Computed values

Formula & System & Theory & Remark & Result \\
\hline
amorphous In-Ga-Zn-O (In:Ga:Zn = 3:1:1) & Zn atom (bonded to 5 O; 3.90 Å from the defect) at an O vacancy holding one H (charge -1; as H on metal; the missing O was bonded to 2 In and 1 Zn; nearest metals In at 1.6 Å, In at 2.1 Å, In at 2.2 Å, Zn at 2.6 Å and Zn at 3.1 Å) & HSE06 on r2SCAN geometries & such values missed their lab check; a learned potential made the glass; it may ionize in a larger cell; metals trap two of the electrons, and in HSE06 such forms are almost never as stable as charge +1 & C_Q (e²qQ/h) of ⁶⁷Zn 24.5 MHz \\
clean (100) surface of silicon with p(2×2) ordering of buckled dimers & Si atom (in SiH3; bonded to 3 H, and to Si of the surface) of reacted SiH4 (split into SiH3 (on Si) and H (on Si)), coverage 0.85 per nm² & r2SCAN ΔSCF on r2SCAN+rVV10 geometries & its lab check passed, but had no case like this; other products may be lower & Si 2p3/2 core-level binding energy (CLBE, from the surface's pre-adsorption vacuum level, aligned to one measured peak) 105.26 eV; binding energy offset of the silicon 2p3/2 photoemission peak from the substrate's own peak 1.01 eV; Si 2p3/2 initial-state shift vs. the substrate line -0.15 eV; Si 2p3/2 core-level shift from the substrate line (final-state part only) 1.16 eV \\
cleavage of iodine from surface-bound WOI$_4$, with WOI$_3$ and I both staying adsorbed, on tetragonal WSi$_2$(112) terminated by silicon & - & harmonic transition-state theory on rev-vdW-DF2 & this method missed its lab check on barriers; the surface itself rearranges & log10 of the forward rate constant in s⁻¹ at 200 °C 10.8; log10 of the forward rate constant in s⁻¹ at 300 °C 11.1; log10 of the forward rate constant in s⁻¹ at 400 °C 11.3; log10 of the backward rate constant in site⁻¹ s⁻¹ at 300 °C and unit coverages 1.9; log10 of the reactive sticking coefficient at 300 °C 0.0 \\
gaseous CH3CH(CH3)NCHCHO & 10 Pa in 100 Pa of N2 & unimolecular rate theory on r2SCAN-D4//PBE0-D3(BJ) & the same calculation in ωB97M-V missed its lab check on main-group rates; faster routes may be missing & upper bound on the total one-step unimolecular decomposition rate constant, as log10(k/s⁻¹), at 100 °C -15.3; upper bound on the total one-step unimolecular decomposition rate constant, as log10(k/s⁻¹), at 200 °C -8.1; upper bound on the total one-step unimolecular decomposition rate constant, as log10(k/s⁻¹), at 300 °C -3.3; upper bound on the total one-step unimolecular decomposition rate constant, as log10(k/s⁻¹), at 400 °C 0.0; temperature for an upper-limit total one-step unimolecular decomposition rate of 0.01 s⁻¹ 335 °C \\
pair of neutral C and Rh atoms in vacuum & lowest electronic state found, relative to the separate atoms & scalar-relativistic PBE0 & not checked against measurements & interatomic potential at 0.15 Å 8894.8 eV; interatomic potential at 0.2 Å 5249.2 eV; interatomic potential at 0.25 Å 3319.8 eV; interatomic potential at 0.3 Å 2174.7 eV; interatomic potential at 0.35 Å 1475.0 eV; interatomic potential at 0.4 Å 1035.8 eV \\
loss of one I atom from adsorbed WI$_2$ to the W(110) surface, leaving WI* and I* & - & harmonic transition-state theory on optB88-vdW//rev-vdW-DF2 & the same calculation in rev-vdW-DF2 missed its lab check on barriers; a pose with a barely broken bond is lower; a lower minimum than the products' lies just after the saddle; the path may not begin at the reactant's pose & log10 of the backward rate constant in site⁻¹ s⁻¹ at 300 °C and unit coverages 10.1 \\
boron in-diffusion at Rh(111) & 1.8 B atoms/nm², from its most stable site on the surface to that up to 2.15 Å deep & rev-vdW-DF2 & not checked against measurements & effective barrier for the overall process, ZPE not included 1.30 eV; ΔE$_{ZPE}$ (transition state minus initial state) -0.02 eV; preexponential factor A at 300 °C 7.1e+12 s⁻¹ \\
H atom elimination from FeH$_2$ upon gas-phase electron capture to leave the FeH⁻ anion & - & CCSD(T)//ωB97X-D3(BJ) & not checked against measurements & thermodynamic threshold energy at 0 K 2.07 eV \\
amorphous In-Ga oxide (In:Ga = 1:1) & Ga atom (bonded to 4 O; to 5 O without the defect; 2.65 Å from the defect) at an O vacancy holding one H (charge -1; as H on metal; the missing O was bonded to 3 In and 1 Ga; nearest metals Ga at 1.7 Å, In at 1.8 Å, In at 2.5 Å, Ga at 3.6 Å and Ga at 3.7 Å) & HSE06 on r2SCAN geometries & such values missed their lab check; a learned potential made the glass; metals trap two of the electrons, and in HSE06 such forms are almost never as stable as charge +1 & ⁷¹Ga C_Q 27.2 MHz \\
dissociative ionization of gaseous MoH(CO) into Mo(CO) + H⁺ + 2 e⁻ by electron impact & - & B2GP-PLYP-D3(BJ)//ωB97X-D3(BJ) & not checked against measurements & thermodynamic threshold energy at 0 K 16.39 eV \\
amorphous In-Ga-Zn-O (In:Ga:Zn = 2:1:2) & In atom (bonded to 5 O; 3.50 Å from the defect) at an O vacancy holding two H (charge +2; as one H on metal and a hydroxyl; the missing O was bonded to 2 In, 1 Ga and 1 Zn; nearest metals Zn at 1.9 Å, In at 2.2 Å, Ga at 2.4 Å, In at 2.6 Å and Zn at 3.2 Å) & r²SCAN & not checked against measurements; a learned potential made the glass; without the cell's charged background, about 0.2 eV higher per unit of positive charge; with the core hole its sign may differ & In 1s BE shift (initial state only) vs. mean In BE of the defect-free film 0.16 eV; initial-state ΔBE(In 1s) vs. the same atom without the defect 0.17 eV \\
CH$_3$C(O)OOH + GeH(OH)(SiH$_3$)$_2$ reaction yielding CH$_3$COOH + GeH(OH)(SiH$_3$)(OSiH$_3$) in water & undissociated molecules at 1 mol/L in pure water, no explicit solvent & r2SCAN-D4/SMD//B3LYP-D4 & checked against only a few measurements & ΔG at 25 °C -431.3 kJ/mol \\